Computed values

When monoclinic Ti2Ir13Rh in Cm, No. 8 (close pair) is calculated with HSE06, the density of states within about 0.4 eV of the Fermi level is 0.537 states/eV per atom.
We ran PET-OMat-S (machine-learned potential) on monoclinic Mn3ReO6 in P21/c, No. 14 (remark: not the ground state) and found that its bulk modulus is 131 GPa.
When a neutral Bi-on-Pd antisite in SrPd4Bi2 in I4/mcm (28-atom cell, from the pure elements) is calculated with PBEsol, the formation energy is 1.1 eV.
We ran SCAN+rVV10 on the (010) surface of TiIr2 in Cmmm (5.9 Å film) (remark: doubtful: it includes the strain energy of another functional's geometry) and found that its surface energy is 3.6 J/m2.
When tetragonal CaPbTeS in P4/mmm, No. 123 is calculated with HSE06, the energy of mixing from CaPbTe2 and CaPbS2 in the P4/mmm structure is 112.9 meV/atom.
We ran PBEsol on the (100) surface plane of monoclinic Cs2CdAsH in P21/m, No. 11 (14.5 Å film) and found that its surface energy is 0.1 J/m2.
We ran PBEsol on the (110) surface plane of tetragonal Pt4NiAu in P4/mmm, No. 123 (7.8 Å film) and found that its work function is 5.6 eV.
When the (100) surface plane of tetragonal SrLa2S2F4 in I4/mmm, No. 139 (6.0 Å film) is calculated with MS0 (remark: doubtful: it includes the strain energy of another functional's geometry), the surface energy is 0.9 J/m2.
We ran PBEsol on the (010) surface of Pt5PdGe2Si in Amm2 (5.7 Å film) and found that its work function is 5.1 eV.
We ran r²SCAN+D3(BJ) on orthorhombic ordered Mg0.25Cd0.75Se0.25Te0.75 in Amm2, No. 38 and found that its theoretical widest gap near the Fermi level is 1.222 eV and its theoretical gap between filled and empty levels is 1.222 eV.
When tetragonal PdNiZn5 in P4/mmm, No. 123 is calculated with HSE12s, the density of states within about 0.4 eV of the Fermi level is 0.288 states/eV per atom.
We ran PBEsol on the (010) surface plane of monoclinic Sc3Hf2ZrN6 in C2/m, No. 12 (4.8 Å film) and found that its density of states within about 0.2 eV of the Fermi level is 0.489 states/eV per atom.
We ran r²SCAN+D3(BJ)+SOC on a sheet of AcFBrI in R3m (2 layers) and found that its cleavage energy is 0.2 J/m2.
When a ruthenium-for-rhodium substitution (Ru_{Rh}) in hexagonal YRh2Zn3 in P6/mmm, No. 191 (1 in 12) is calculated with r²SCAN-L, the density of states within about 0.4 eV of the Fermi level is 0.653 states/eV per atom.
When the (110) surface plane of orthorhombic Ga2NP in Pmc21, No. 26 (12.1 Å film) is calculated with r2SCAN, the electron affinity is 4.0 eV.
We ran HSE06 on the (100) surface plane of tetragonal ThRuSi3 in I4mm, No. 107 (4.2 Å film) and found that its density of states within about 0.2 eV of the Fermi level is 0.442 states/eV per atom.